First-principles data

## (1 1 0)-oriented half-Heusler ZrIrAs surface (F-43m, no. 216), 17.2 Å film
HSE results
computed minimum vertical band gap: 0.445 eV